Simulation summary

* W (110), bare, reaction Mo(NtBu)2(NMe2)2 → Mo(NtBu)2(NMe2)* + NMe2* (Mo(NtBu)2(NMe2)2 = bis(tert-butylimido)bis(dimethylamido)molybdenum) at a full inhibitor layer of aniline (bound by aniline → C6H6N* + ½ H2; 2.0 per nm²), 1.48 nm² surface unit cell: rev-vdW-DF2//r2SCAN+rVV10 (remark: not checked against measurements; an unconfirmed saddle) transition-state energy (relative to the separated reactants) 0.32 eV, activation barrier (from the adsorbed state) 1.27 eV, shift of the transition-state energy by the inhibitor (inhibited less uninhibited surface, each at its best site) 5.07 eV
* bare Mo(110), reaction Mo(NtBu)2(NMe2)2 → Mo(NtBu)(NMe2)2* + NtBu* (Mo(NtBu)2(NMe2)2 = bis(tert-butylimido)bis(dimethylamido)molybdenum) at a full inhibitor layer of acetic acid (bound by AcOH → C2H3O* + O* + ½ H2; 3.9 per nm²), less one molecule per cell,, 1.54 nm² cell: rev-vdW-DF2//r2SCAN+rVV10 (remark: not checked against measurements; from a constrained structure, not a true saddle; the inhibitors move aside, over an unknown barrier) transition-state energy (relative to the separated reactants) 0.83 eV, activation barrier (from the adsorbed state) 1.89 eV, shift of the transition-state energy by the inhibitor (inhibited less uninhibited surface, each at its best site) 5.03 eV
* pristine TiN(100), reaction [C4H9S]* + MoO2Br2 → Br* + [C4H9S]MoO2Br at a full inhibitor layer of butanethiol (bound by BuSH → C4H9S* + ½ H2; 5.6 per nm²), 1.78 nm² surface unit cell: r2SCAN+rVV10 (remark: not checked against measurements; from a constrained structure, not a true saddle; the reference layer relaxed to a lower form; the top may be a constrained point on the way into the layer) transition-state energy (relative to the separated reactants) 1.49 eV
* amorphous Si3N4 with 4.3 NH2 and 4.3 NH per nm², reaction RuO4 → RuO4* (in which the surface's Si-N bond parts) at a full inhibitor layer of octylphosphonic acid (bound by OctPO3H2 + NH2* → PC8H18O3* + NH3; 4.3 per nm²), less one molecule per cell,, 1.16 nm² cell: HSE06-D3(BJ)//r2SCAN+rVV10 (remark: not checked against measurements; a structure isn't fully relaxed; from a constrained structure, not a true saddle; its edge-sharing tetrahedra may be unusually reactive; its electronic state is in doubt; one patch of a glass that a learned potential made; other bonds change too; the reference layer relaxed to a lower form; the slab has a lower form) transition-state energy (relative to the separated reactants) 4.88 eV, activation barrier (from the adsorbed state) 5.25 eV, shift of the transition-state energy by the inhibitor (inhibited less uninhibited surface, each at its best site) 4.33 eV
* dehydrated amorphous SiO2 with 1.4 free OH groups per nm² and strained, exposed Si atoms, reaction Si2H6 → SiH2(SiH3)* + H* (opening one of the surface's Si-O bonds), 1.45 nm² surface unit cell: r2SCAN+rVV10 (remark: this method missed its lab check on barriers; one patch of a glass that a learned potential made; the slab has a lower form) transition-state energy (relative to the separated reactants) -0.16 eV
* bare Ru(0001), reaction Ru(chd)(CO)3 → Ru(chd)(CO)2* + CO* (Ru(chd)(CO)3 = tricarbonyl(1,3-cyclohexadiene)ruthenium) at a full inhibitor layer of aniline (bound by aniline → C6H6N* + ½ H2; 1.9 per nm²), less one molecule per cell,, 1.57 nm² cell: rev-vdW-DF2//r2SCAN+rVV10 (remark: not checked against measurements) transition-state energy (relative to the separated reactants) -3.77 eV, activation barrier (from the adsorbed state) 0.07 eV, shift of the transition-state energy by the inhibitor (inhibited less uninhibited surface, each at its best site) -0.33 eV, reaction energy (from the separated reactants to the adsorbed products) -4.27 eV
* amorphous Al2O3 film surface with an areal OH density of 7.2/nm², reaction butanal → C4H7O* + H* (as an enolate), 1.11 nm² surface unit cell: rev-vdW-DF2//r2SCAN+rVV10 (remark: r2SCAN+rVV10 missed its lab check on barriers; one patch of a glass that a learned potential made; the slab has a lower form) transition-state energy (relative to the separated reactants) -0.06 eV
* a-MoO3 surface (4.1 OH nm⁻²) representing the native oxide of molybdenum, reaction O-H* + MoCl5 → O-MoCl4* + HCl at a full inhibitor layer of ethanol (bound by EtOH + OH* → C2H5O* + H2O; 3.4 per nm²), 1.46 nm² surface unit cell: rev-vdW-DF2//r2SCAN+rVV10 (remark: not checked against measurements; from a constrained structure, not a true saddle; one patch of a glass that a learned potential made; the products lie above the transition state) transition-state energy (relative to the separated reactants) -0.36 eV, shift of the transition-state energy by the inhibitor (inhibited less uninhibited surface, each at its best site) -0.14 eV
* methylated silica glass (SiCOH) with three Si atoms for every two methyl groups (simulation cell Si27C18O45H54), reaction Si-O + HBr → Si-Br + H-O of one molecule with one Si-O bond, at one 1.64 Å bond in a bridge with Si–O–Si angle 134°, chosen for an energetically low product, nearest neighbours 3 O and 1 C for the attacked Si and 2 Si for the leaving O: r2SCAN on r2SCAN+rVV10 geometries (remark: barely checked against measurements; the glass is a bond-switching model; probably about 0.2 eV too low, to judge by coupled cluster on molecules) transition-state energy (relative to the free gas and the empty glass) 1.43 eV, activation barrier (from the molecule's lowest state beside the bond) 1.35 eV
* Cu (111), bare, reaction RuCp2 → C10H9Ru* + H* (by C-H scission; RuCp2 = bis(cyclopentadienyl)ruthenium) at a full inhibitor layer of butanethiol (bound by BuSH → C4H9S* + ½ H2; 6.1 per nm²), less one molecule per cell,, 1.48 nm² surface unit cell: optB88-vdW//r2SCAN+rVV10 (remark: not checked against measurements) transition-state energy (relative to the separated reactants) 2.01 eV, activation barrier (from the adsorbed state) 2.48 eV, shift of the transition-state energy by the inhibitor (inhibited less uninhibited surface, each at its best site) 1.61 eV, reaction energy (from the separated reactants to the adsorbed products) 1.54 eV
* (2×1)-reconstructed Si0.5Ge0.5(100) with each dimer atom capped by one Cl, reaction Cl* + SiHCl3 → H* + SiCl4, 1.22 nm² surface unit cell: ωB97M-V//r2SCAN+rVV10 with a CCSD(T) cluster correction (remark: r2SCAN+rVV10 missed its lab check on barriers; one random arrangement of the alloy) transition-state energy (relative to the separated reactants) 1.68 eV
* Zn2SiO4 (amorphous), reaction Si-O + HF → Si-F + H-O of one molecule with one Si-O bond, single site picked for low TS energy, d(Si–O) = 1.6 Å, attacked Si coordination 4 O, leaving O coordination 1 Si + 1 Zn, ∠Si–O–Zn = 109°: PBE0-D3(BJ) on r2SCAN+rVV10 geometries (remark: barely checked against measurements; a learned potential made the glass; other bonds change too; probably about 0.2 eV too low, to judge by coupled cluster on molecules; the search is unsure in glasses with a metal; a higher saddle may lie on the way) transition-state energy (relative to the free gas and the empty glass) -0.45 eV